Computed values

Crystal, Space group, Method, Remark, ΔHf [eV per atom]
orthorhombic Ti2CaN3, Immm, r²SCAN, -, -1.7
orthorhombic Hf2K2Br5Cl, Amm2, MACE-MPA-0 (machine-learned potential), -, -1.4
triclinic Mg3Y2SiGe, P-1, HSE, doubtful: it includes the strain energy of another functional's geometry, -0.5
PtSSe, Pm, TM, doubtful: it includes the strain energy of another functional's geometry, -0.4
cubic Al16Pt7Ti6, Fm-3m, HSE, -, -0.9
tetragonal InRh3Mg2, P4/mmm, PET-MAD-S 1.6 (machine-learned potential), -, -0.5
orthorhombic TaRb3Se3Te, Cmc21, HSE, -, -1.2
rhombohedral Bi2SbTe, R-3m, MS0, doubtful: it includes the strain energy of another functional's geometry, 0.0
rhombohedral Y2La2Ba3O9, R3, mBEEF, doubtful: it includes the strain energy of another functional's geometry, -3.5
monoclinic PtNiMn2S4O16, C2/m, GGA-PBEsol, -, -1.1
In3Ga3PAs5, R3, r²SCAN, -, -0.4
tetragonal CoRh2Sb, -, rVV10, doubtful: it includes the strain energy of another functional's geometry, -0.1
cubic B4As3P, P-43m, MACE-MPA-0 (machine-learned potential), -, -0.1
orthorhombic Zr2HfN, Immm, DFT-LDA, -, -1.2
CaFeC, P4/nmm, mBEEF, doubtful: it includes the strain energy of another functional's geometry, 0.0
rhombohedral Cu4ScP2, R-3m, r²SCAN, -, -0.5